Calculated properties

Within r2SCAN on r2SCAN+rVV10 geometries, a surface Ga atom (bonded to 5 O, and to O of the adsorbate; 1.8 Å below the adsorbate-free surface's top heavy atom) beside the adsorbed product of the step O-GaMe2* + N2O → O-GaMe(OMe)* + N2 (earlier: GaMe3 binds at O-H and loses Me as CH4) on OH-terminated β-Ga₂O₃(010) with 5.8 terminal and 5.8 bridging hydroxyls per nm² (coverage 0.73 per nm²) (remark: the product may have lower forms) is found to have a ground-state QTAIM charge of Ga of 2.00 e and a Bader charge of Ga with the core hole (hole charge included) of 2.41 e.
gaseous As(SH)3 (name: tris(sulfanyl)arsine) was studied in G0W0@ωB97X-D3(BJ)//ωB97X-D3(BJ), where its EB of occupied level 1 (numbered from the HOMO, degenerate levels grouped) equals 9.1 eV, its EB of occupied level 2 (numbered from the HOMO, degenerate levels grouped) equals 10.0 eV, its EB of occupied level 3 (numbered from the HOMO, degenerate levels grouped) equals 10.6 eV, its EB of occupied level 4 (numbered from the HOMO, degenerate levels grouped) equals 12.2 eV, its EB of occupied level 5 (numbered from the HOMO, degenerate levels grouped) equals 14.3 eV and its EB of occupied level 6 (numbered from the HOMO, degenerate levels grouped) equals 14.5 eV.
Within r2SCAN+rVV10, the band of the bend of CH bonded to two C and Ru (mixed with the C-C stretch of CH bonded to two C and Ru; the highest in wavenumber of 5 such; 2 modes per cell) at the reacting site after the step O-H* + RuCp2 → O-Ru(C5H5)* + CpH on (0001)-oriented α-Al₂O₃ with a hydroxylated surface (15.3 bridging OH sites/nm²) (1.4 nm² cell) (remark: such values missed their lab check in r2SCAN+rVV10; the product may have lower forms) is found to have a position of the band's lowest-lying mode in the harmonic approximation of 1409 cm⁻¹ and a harmonic frequency ω of the band's highest-frequency mode of 1417 cm⁻¹.
C on O's site (1.5 Å outside the electrode's outer plane; nearest its centre are C at 0.0 Å, W at 2.0 Å and W at 2.1 Å) in a stack of W(110)/m-HfO₂(010)/W(110) (+5.6 O/nm²) was studied in PBEsol on r2SCAN geometries (remark: atoms' shifts narrowly missed their lab check; one small model of the interface), where its defect-induced initial-state O 1s binding-energy shift averaged over 2 atoms 2.9 Å from the defect center (lower-valued of 2 site types at that distance) equals 0.06 eV, its initial-state O 1s BE shift due to the defect for the atom with the higher of 2 distinct values 2.9 Å from its center equals 0.18 eV, its defect-induced initial-state O 1s binding-energy shift averaged over 2 atoms 3.0 Å from the defect center (lower-valued of 2 site types at that distance) equals -0.17 eV, its initial-state O 1s BE shift due to the defect for the atom with the higher of 2 distinct values 3.0 Å from its center equals -0.09 eV, its change in initial-state W 4f binding energy caused by the defect at one atom 3.4 Å from its centre equals 0.06 eV and its change in initial-state W 4f binding energy caused by the defect at one atom 3.5 Å from its centre equals 0.05 eV.
Within transition-state theory on rev-vdW-DF2//r2SCAN+rVV10, the etch step (*N)2(*NH)SiF + HF(g) → (*N)(*NH)SiF2 + *NH (HF breaking the Si-N back bond (to *N)) on amorphous Si₃N₄ surface with 4.3 F/nm² and 4.3 NH/nm² (at the Si that starts bonded to F at 1.59, N at 1.69, N at 1.80 and N at 1.84 Å, whose 1.80 Å bond breaks, 1.16 nm² cell) (remark: r2SCAN+rVV10 missed its lab check on barriers; its edge-sharing tetrahedra may be unusually reactive; one patch of a glass that a learned potential made; one site of one small amorphous model; the surface is metastable, as it has a lower form) is found to have a common logarithm of the rate in s⁻¹ per empty site for crossing the barrier from the gas at 1 Torr and 25 °C of -9.3, a common logarithm of the rate in s⁻¹ per empty site for crossing the barrier from the gas at 1 Torr and 250 °C of -4.4, a common logarithm of the rate in s⁻¹ per empty site for crossing the barrier from the gas at 1 Torr and 600 °C of -1.8, a log10 of the rate constant in s⁻¹ for passage from the adsorbed state through the TS at 25 °C of -6.9, a log10 of the rate constant in s⁻¹ for passage from the adsorbed state through the TS at 250 °C of 1.1 and a log10 of the rate constant in s⁻¹ for passage from the adsorbed state through the TS at 600 °C of 5.3.
Al on Zr's site next to Y on Zr's site in monoclinic ZrO2 in P21/c (charge -1, spin 1/2, about C1 symmetry, nucleus: Al with 6 O at 1.86 to 2.12 Å, part of the defect, 1.89 Å from the atom with the most spin) was studied in r2SCAN on HSE06 geometries (remark: this charge is never the stable one; the isotropic part lacks core polarization), where its isotropic ²⁷Al HFCC equals -13.5 MHz and its b(²⁷Al) = (A∥ − A_iso)/2 equals 0.74 MHz.
Within binary-encounter-Bethe (BEB) theory on G0W0 levels//ωB97X-D3(BJ), gaseous ZrF(NMe2)2 (name: bis(dimethylamido)fluorozirconium) (remark: not checked against measurements) is found to have a total ionization cross section at an incident electron energy of 8 eV of 0.502 Å², a total ionization cross section at an incident electron energy of 10 eV of 1.39 Å², a total ionization cross section at an incident electron energy of 12 eV of 2.52 Å², a total ionization cross section at an incident electron energy of 15 eV of 4.66 Å², a total ionization cross section at an incident electron energy of 20 eV of 9.61 Å² and a total ionization cross section at an incident electron energy of 30 eV of 16.6 Å².
Within rev-vdW-DF2, CH₃CH(CH₃)OH(ads) on Ru(0001) at a preadsorbed p-cymene coverage of 0.6 nm⁻² (1.59 nm² cell, cymene: p-cymene) is found to have a shortest O–Ru bond length between adsorbate and surface of 2.29 Å, a d_max(C-C) within the adsorbate of 1.52 Å and a C-O bond length of the adsorbed species of 1.47 Å.
Within r2SCAN+rVV10, the reaction Ge-Ge + HCl → Ge-Cl + H-Ge of one molecule with one Ge-Ge bond in vitreous GeSe (at one 2.52 Å bond picked as typical, with the attacked Ge bonded to 4 Ge, and the leaving Ge to 2 Se and 2 Ge at angles of 85°, 114° and 120° to the bond, at the transition state) (remark: a learned potential made the glass; other bonds change too) is found to have a partial charge of the attacked germanium from Bader analysis of 0.26 e, a partial charge (Bader) on the leaving Ge of 0.63 e, an atoms-in-molecules (AIM) net charge of the molecule's chlorine of -0.57 e and a Bader charge on the transferred H atom of -0.09 e.
Within RPBE on r2SCAN geometries, Si dissolved in MoP (molybdenum phosphide) in P6̄m2 (rich limits set by the pure elements or spontaneous vacancies, ignoring other compounds) (remark: not checked against measurements) is found to have a Q_int (equilibrium, Mo-rich, from the most stable site) of 6.08 eV and a Q_int (equilibrium, P-rich, from the most stable site) of 4.82 eV.
a single sheet of InTe in the GaSe structure type on a polar single sheet of Ga₂Se₃ in the α-In₂Se₃ structure type (√3×√3 on 2×2 cells, rotated by 30°, the polar layer strained to fit, the polar layer's dipole away from GaSe-type InTe, which lies on its sixfold side) was studied in HSE06-D3(BJ) on r2SCAN+rVV10 geometries (remark: not checked against measurements), where its voltage of the top-side vacuum with respect to the bottom-side vacuum equals -1.329 V.
The etch step F2(g) → 2 F (together on 1 S) (F2 breaking its F-F bond) on monolayer WS2 (1.39 nm² cell) was studied in r2SCAN+rVV10, where its shift in the cell's outward dipole moment in the adsorbed-product state, referenced to the surface before the step equals -0.21 e Å.
wurtzite CdSe (P63mc) with In on 2.78% of the Cd sites (4.9×10²⁰ cm⁻³) (periodic array of neutral dopants, at the undoped r2SCAN+rVV10 lattice, no spin-orbit coupling) was studied in LAK on r2SCAN geometries (remark: not checked against measurements), where its Fermi level relative to the conduction band minimum in the rigid-band model of the undoped host with the same number of electrons equals 1.016 eV and its rigid-band density of states at the Fermi level of the undoped host at the same electron concentration equals 1.1e+21 per eV per cm³.
Within PBEsol (partly with r2SCAN force constants) + T-matrix and Boltzmann transport, Mn_Ge in α-germanium (neutral, 3 unpaired electrons, 1e20 defects/cm³) (remark: the same calculation in r2SCAN missed its lab check; leaves out scattering by the defect's spin or reorientation; from a small supercell, whose images affect the defect strongly; the host's gap nearly or wholly closes in this functional) is found to have a kL (T = 300 K, boundary scattering length 20 nm) of 5.35 W/(m·K), a kL (T = 300 K, boundary scattering length 100 nm) of 9.19 W/(m·K) and a kL (T = 300 K, boundary scattering length 1000 nm) of 13.7 W/(m·K).
Sn_Ta in TaSi₂ (tantalum disilicide) in P6₂22 (rich limits set by the pure elements or spontaneous vacancies, ignoring other compounds) was studied in PBEsol on r2SCAN geometries (remark: not checked against measurements), where its defect formation energy of dissolved Sn, Ta-rich chemical potentials, bulk Sn reference equals 5.34 eV and its defect formation energy of dissolved Sn, Si-rich chemical potentials, bulk Sn reference equals 3.59 eV.
Al₃Sc (scandium trialuminide) in Pm3̄m (L12 structure, under a constant hydrostatic pressure of 4 GPa, in tension along [111], other stresses relaxed, stress and strain counted from the hydrostatic state) was studied in DFT (r2SCAN), where its lowest phonon frequency at 10% tensile strain (small-supercell wavevectors, translational modes excluded, negative if imaginary) equals 3.71 THz and its lowest phonon frequency at 15% tensile strain (small-supercell wavevectors, translational modes excluded, negative if imaginary) equals 1.88 THz.
Within r2SCAN+rVV10, SiH3(NMe2) adsorbed on diamond(111), with one H on each top C atom (coverage 1.14 per nm², intact) (remark: not checked against measurements) is found to have a binding energy to the surface (negative if bound) of -0.41 eV.
Within r2SCAN+rVV10, a lone W adatom on an Ag-doped W(110) surface (1/4 of top-layer sites substituted) (remark: the added element's arrangement is assumed) is found to have an energy change on swapping places with a surface atom of -2.466 eV.
An O atom (in C9H21O3Ti; bonded to C and Ti, and to Hf of the surface; one of 2 alike) of the adsorbed product of the step Ti(OiPr)4 → Ti(OiPr)3* + OiPr* on clean monoclinic HfO₂(1̄11) surface (coverage 0.76 per nm²) was studied in r2SCAN ΔSCF on r2SCAN+rVV10 geometries (remark: not checked against measurements; the product may have lower forms), where its ΔBE of O 1s with respect to O bonded to C and Ti in isolated gas-phase titanium tetraisopropoxide equals 0.57 eV, its initial-state part of the O 1s shift (relative to O bonded to C and Ti in gaseous Ti(OiPr)4) equals 1.66 eV and its final-state (screening) part of the O 1s shift (relative to O bonded to C and Ti in gaseous Ti(OiPr)4) equals -1.09 eV.
Within a collision-limit estimate on r2SCAN-D4//PBE0-D3(BJ), the gas-phase reaction Sn(iPr-amd)2 → Sn(iPr-amd) + iPr-amd (iPr-amd: N,N'-diisopropylacetamidinato) (remark: not checked against measurements) is found to have an upper-limit estimate of log10(k∞ / s⁻¹) at T = 400 °C of 0.4.
The Hᵢ–O_P complex in ZB indium(III) phosphide (charge +2, Cs symmetry, local vibrational mode: the 3rd highest of 5, a bend or wag of H across its bond to O) was studied in DFT (r2SCAN) (remark: the structure may be metastable in r2SCAN), where its deuterium isotopic shift Δν in the harmonic approximation (D substituted for the defect H) equals -166.5 cm⁻¹, its harmonic H/D frequency ratio with the defect's H replaced by D equals 1.370 and its harmonic ¹⁶O → ¹⁸O isotope shift for the defect O atom equals -1.6 cm⁻¹.
Within RPBE, Si diffusion along the Σ13 (510)[001] symmetric tilt grain boundary in fcc Al (remark: the same calculation in r2SCAN missed its lab check) is found to have an energy of substitutional Si relative to the lowest-energy Si configuration there of 0.00 eV, an energy of the Si_Al–v_Al pair above the most favourable Si configuration there of 0.22 eV and an interstitial or interstitialcy Si defect energy, with the most stable Si state there as zero of 0.12 eV.
CH₃I on the Mo/Si-terminated (110) surface of tetragonal MoSi₂ was studied in RPBE//rev-vdW-DF2 (remark: the same calculation in rev-vdW-DF2 missed its lab check on binding energies), where its Gibbs free energy change on adsorption (harmonic) at 200 °C and 10 Pa equals 0.78 eV, its Gibbs free energy change on adsorption (harmonic) at 300 °C and 10 Pa equals 1.01 eV and its Gibbs free energy change on adsorption (harmonic) at 400 °C and 10 Pa equals 1.23 eV.
The band of the Si-O stretch of OH bonded to Si (mixed with the bend of OH bonded to Si; motion of the slab's own bonds; 5 modes per cell) at the reacting site before the step Hf-O-H* + AlMe3 → Hf-O-AlMe2* + CH4 (earlier: HfCl4 binds at O-H and loses Cl as HCl, then H2O replaces the grafted group's Cl with OH, releasing HCl (three times)) on α-cristobalite SiO₂(101) surface with 4.9 single silanol groups per nm² (1.6 nm² cell) was studied in r2SCAN+rVV10 (remark: not checked against measurements), where its absolute IR intensity A per cell (E-field perpendicular to the surface) equals 290 km/mol.